TiCoAl (Pnma, No. 62) by r2SCAN -> ρλ along the worst axis 28.1 ×10⁻¹⁶ Ω m²
Ru2PdAl3 (P4/mmm, No. 123) by r2SCAN -> ρλ along the worst axis 26.3 ×10⁻¹⁶ Ω m²
Hf2O (Pnnm, No. 58) by r2SCAN -> ρλ along the worst axis 39.4 ×10⁻¹⁶ Ω m²
Ir5Sn6Bi (I4mm, No. 107) by r2SCAN -> ρλ along the worst axis 91.3 ×10⁻¹⁶ Ω m²
VRh3Pt2 (Cmmm, No. 65) by r2SCAN -> ρλ along the worst axis 13.2 ×10⁻¹⁶ Ω m²
Ba4PtAg3 (Pmm2, No. 25) by r2SCAN -> ρλ along the worst axis 43.1 ×10⁻¹⁶ Ω m²
Pd2PtGa2 (Cmc21) by r2SCAN -> ρλ along the worst axis 18.5 ×10⁻¹⁶ Ω m²
Ba2RhIrSn4 (Amm2) by r2SCAN -> ρλ along the worst axis 32.6 ×10⁻¹⁶ Ω m²